Computed values

HCl-treated amorphous Al2O3 (bare before treatment, 0.9 HCl/nm² adsorbed) (1.11 nm² supercell) was studied in r2SCAN+rVV10 (remark: a rebuilt layer, which a real surface needn't reach; from a provisional projection; one patch of a glass that a learned potential made), where its mean Cl-Al ICOHP (added Cl bonded to 1 Al) equals -7.61 eV and its mean Cl-Al bond order ICOBI (added Cl bonded to 1 Al) equals 0.91.
initially bare AlN(10-10), after adsorbing 6.5 HCl per nm² (0.93 nm² cell) was studied in r2SCAN+rVV10 (remark: from a provisional projection), where its mean Cl-Al ICOHP (added Cl bonded to 1 Al) equals -7.44 eV and its mean Cl-Al bond order ICOBI (added Cl bonded to 1 Al) equals 0.86.